Simulation summary

| Crystal | Symmetry | Theory | Remark | Enthalpy of mixing ΔH_mix from the C2/m end members CdZnBr4 and CaZnBr4 [meV per atom] |
|---|---|---|---|---|
| CaCdZn2Br8 | P-1 | RPBE+D3 | doubtful: it includes the strain energy of another functional's geometry | -2.543 |